## ThZrCN4 [#99]
HSE06 results
calculated smallest valence-to-conduction band separation at the same k-point: 3.59 eV